Computed values

Pb2CdSnSe4 (11-20) (R3m, No. 160), 6.3 Å thin film by r2SCAN => ionization potential 4.68 eV
LaYO2Te (100) (I4mm, No. 107), 8.0 Å thin film by r2SCAN => ionization potential 2.90 eV